Simulation summary

| formula | case | functional | remark | E_ads of the molecule (negative = bound) [eV] |
|---|---|---|---|---|
| bare cubic TaN(100), distorted | methoxo(methyl)bis(methylcyclopentadienyl)hafnium adsorbed, 1.54 nm² cell | rev-vdW-DF2//r2SCAN+rVV10 | not checked against measurements; a structure isn't fully relaxed; its electronic state is in doubt; the ideal slab's distortion is peculiar to this cell | -1.80 |
| amorphous SiO2 surface with an OH density of 4.1 nm⁻² | tetrakis(dimethylamido)hafnium adsorbed on a full inhibitor layer of 2,2,6,6-tetramethyl-3,5-heptanedione (enol) (bound by Hthd + OH* → C11H19O2* + H2O; 1.4 per nm²), surface cell area 1.45 nm² | ωB97M-V//r2SCAN+rVV10 | not checked against measurements; one patch of a glass that a learned potential made; the reference layer relaxed to a lower form; the slab has a lower form | -1.02 |
| hydroxylated monoclinic ZrO2(-111), with 4.5 bridging OH per nm², carrying the product of MoCl5 → MoCl4* + Cl* | H2 adsorbed, surface cell area 1.33 nm² | HSE06-D3(BJ)//r2SCAN+rVV10 | not checked against measurements; the precursor's own reaction is doubtful; the reference surface relaxed to a lower form | -0.15 |
| amorphous HfO2 with 6.7 OH per nm² | HfI4 adsorbed on a full inhibitor layer of aniline (bound by aniline + OH* → C6H6N* + H2O; 4.2 per nm²), less one molecule per cell,, 1.19 nm² cell | r2SCAN+rVV10 | not checked against measurements; one patch of a glass that a learned potential made | -0.69 |
| amorphous Si3N4 with 4.3 NH2 and 4.3 NH per 100 Å² of surface | tricarbonyl(trimethylenemethane)ruthenium adsorbed on a full inhibitor layer of benzenethiol (bound by PhSH + NH2* → C6H5S* + NH3; 3.4 per nm²), less one molecule per cell,, surface cell area 1.16 nm² | rev-vdW-DF2//r2SCAN+rVV10 | not checked against measurements; one patch of a glass that a learned potential made; the slab has a lower form | -0.46 |
| TiN(111) ending in a complete oxygen layer at the would-be nitrogen sites, with every third O atom bonded to H | bis(cyclopentadienyl)dihydridomolybdenum adsorbed, surface cell area 0.93 nm² | RPBE//r2SCAN+rVV10 | not checked against measurements | 0.06 |
| bare Mo(110) surface | bis(ethylcyclopentadienyl)ruthenium adsorbed on a full inhibitor layer of butylphosphonic acid (bound by BuPO3H2 → PC4H10O3* + ½ H2; 5.9 per nm²), less one molecule per cell,, surface cell area 1.54 nm² | optB88-vdW//r2SCAN+rVV10 | not checked against measurements; the reference layer relaxed to a lower form | -0.86 |
| bare Ru(0001) surface | (2,4-dimethylpentadienyl)(ethylcyclopentadienyl)ruthenium adsorbed on a full inhibitor layer of aniline (bound by aniline → C6H6N* + ½ H2; 1.9 per nm²), surface cell area 1.57 nm² | rev-vdW-DF2//r2SCAN+rVV10 | not checked against measurements | -0.90 |
| bare Cu(111) surface | HfCl4 adsorbed on a full inhibitor layer of (dimethylamino)dimethyl(octyl)silane (bound by SiMe2(nOct)(NMe2) → SiC12H28N* + ½ H2; 1.3 per nm²), less one molecule per cell,, surface cell area 1.48 nm² | optB88-vdW//r2SCAN+rVV10 | not checked against measurements | -1.36 |
| bare W(110) | TiCl4 adsorbed, 1.13 nm² cell | optB88-vdW//r2SCAN+rVV10 | not checked against measurements | -3.31 |
| amorphous Ta2O5 surface with an OH density of 4.7 nm⁻² | HfCl4 adsorbed on a full inhibitor layer of acetylacetone (enol) (bound by Hacac + OH* → C5H7O2* + H2O; 3.1 per nm²), surface cell area 1.27 nm² | optB88-vdW//r2SCAN+rVV10 | not checked against measurements; one patch of a glass that a learned potential made; the slab has a lower form | -1.79 |
| amorphous Al2O3 with 7.2 OH per nm² | isopropoxodimethylaluminium adsorbed on a full inhibitor layer of bis(dimethylamino)dimethylsilane (bound by SiMe2(NMe2)2 + H* → SiC4H12N* + C2H7N; 1.8 per nm²), 1.11 nm² cell | rev-vdW-DF2//r2SCAN+rVV10 | not checked against measurements; one patch of a glass that a learned potential made; the slab has a lower form | -1.68 |